DFT results

formula	system	method	remark	result
(101) surface of α-cristobalite SiO2 with a single-silanol density of 4.9 nm⁻²	Sb atom (in Br2Sb; bonded to 2 Br, and to O of the surface) of the adsorbed product of the step O-H* + SbBr3 → O-SbBr2* + HBr, coverage 0.61 per nm²	r2SCAN+rVV10	the product may have lower forms	shortest Sb–Br bond 2.52 Å; d_max(Sb–Br) 2.58 Å; Sb(adsorbate)-O(surface) bond distance 1.93 Å; z − z(top heavy atom of the adsorbate-free surface) 1.2 Å
reaction Ru(chd)(CO)3* → Ru(chd)(CO)2* + CO* on Ru(0001) precovered with 3.8 CO per nm²	1.59 nm² cell, chd: 1,3-cyclohexadiene	harmonic transition-state theory on optB88-vdW//rev-vdW-DF2	the same calculation in rev-vdW-DF2 missed its lab check on clean surfaces' barriers; may be too fast, as any rise to the separated fragments isn't counted	log10 of the forward rate constant in s⁻¹ at 200 °C 12.9; log10 of the forward rate constant in s⁻¹ at 300 °C 13.0; log10 of the forward rate constant in s⁻¹ at 400 °C 13.1; base-10 logarithm of the reaction probability per incident gas molecule at 300 °C, if not blocked by the layer 0.0